Simulation summary

In8N7Sb (space group P-4m2) by TASK => computed band-gap energy 0.00 eV
YPdAu4 (space group R3m) by hybrid DFT (HSE06) => atomic volume 19.0 Å³ per atom
La3TiAl2O9 (space group P-3m1), at 3 GPa by DFT (PBEsol) => atomic volume 11.1 Å³ per atom
C2As2F12N2Te4 (space group P21/c), at 2 GPa by r2SCAN+rVV10 (remark: doubtful) => directional harmonic mean hole mass ⟨1/m_h*⟩⁻¹ 2.695 m₀
RuPt (space group Pm-3m) by MS2 => electronic DOS in a window of about ±0.2 eV centered on the Fermi energy 1.325 states/eV per atom, average v_F 4.259 10⁵ m/s
CuBC4N4 (space group P-43m), +1% biaxial strain in the (110) plane by DFT (r2SCAN) => atomic volume 15.7 Å³ per atom
La3Ni2S6 (space group I4/mmm) by PET-OMat-S (machine-learned potential) => atomic volume 21.8 Å³ per atom
GaAl5P4As2 (space group Cm), -1% biaxial strain in the (001) plane by DFT (r2SCAN) => atomic volume 21.0 Å³ per atom